Calculated properties

With r2SCAN on r2SCAN+rVV10 geometries, we obtain for intact adsorbed Sn(NMe2)4 on SiO$_{2}$(101) (α-cristobalite, single SiOH: 4.9 nm⁻²) (coverage 0.61 per nm²) a change in vacuum level on adsorption (after minus before) of -1.22 eV.
Calculations on reacted HCl (split into Cl (on Al) and H (on O)) on pristine α-Al$_{2}$O$_{3}$(0001) (coverage 0.73 per nm²) with r2SCAN on r2SCAN+rVV10 geometries (remark: other products may be lower) yield a change in vacuum level on adsorption (after minus before) of 0.67 eV.
With r2SCAN on r2SCAN+rVV10 geometries, we obtain for intact adsorbed HNMe2 on amorphous HfO$_{2}$ with 6.7 OH groups/nm² (coverage 0.84 per nm²) (remark: one small patch, and a learned potential made the glass) a change in vacuum level on adsorption (after minus before) of -0.40 eV.
Calculations on intact adsorbed NMe3 on unpassivated silicon (100) in the p(2×2) tilted-dimer structure (coverage 0.85 per nm²) with r2SCAN on r2SCAN+rVV10 geometries yield a change in vacuum level on adsorption (after minus before) of -1.18 eV.
With r2SCAN on r2SCAN+rVV10 geometries, we obtain for reacted SiH2Cl2 (split into ClH2Si (on N and Si) and Cl (on Si)) on bare β-Si3N4(0001) (coverage 0.67 per nm²) (remark: the surface is metastable, as it has a lower form; other products may be lower) a change in vacuum level on adsorption (after minus before) of -0.37 eV.
Calculations on reacted SiH4 (split into SiH3 (on O) and H (on Ga)) on bare a-InGaZnO$_{4}$ surface (coverage 0.86 per nm²) with r2SCAN on r2SCAN+rVV10 geometries (remark: one small patch, and a learned potential made the glass; other products may be lower) yield a change in vacuum level on adsorption (after minus before) of -0.04 eV.